Simulation summary

At the transition-state theory on rev-vdW-DF2//r2SCAN+rVV10 (no better than guessing on published processes) level, the initial uptake of Mo(C6H6)2 after the inhibitor butanethiol (100 Pa; a layer with a one-molecule gap in each cell wherever it stays) on bare TiN(100) versus amorphous SiO2 with 4.1 OH per nm² (precursor at 10 Pa) (remark: this method missed its lab check on sticking probabilities; first steps on ideal surfaces, not a film's selectivity; one patch of a glass that a learned potential made; the limits are for a further step that takes 1 s or no time; the slab has a lower form; this approach missed its lab check on selectivity; uptake on SiO2 may be too low; uptake on TiN(100) is rough) shows a lower limit of log10 of the uptake rate on TiN(100) over that on SiO2 at 150 °C of -38.1, a lower limit of log10 of the uptake rate on TiN(100) over that on SiO2 at 250 °C of -30.7, a lower limit of log10 of the uptake rate on TiN(100) over that on SiO2 at 350 °C of -25.7, an upper limit of the common logarithm of the ratio of the uptake rate on the (100) surface of TiN to that on SiO2 at 150 °C of -34.6, an upper limit of the common logarithm of the ratio of the uptake rate on the (100) surface of TiN to that on SiO2 at 250 °C of -25.3 and an upper limit of the common logarithm of the ratio of the uptake rate on the (100) surface of TiN to that on SiO2 at 350 °C of -19.0.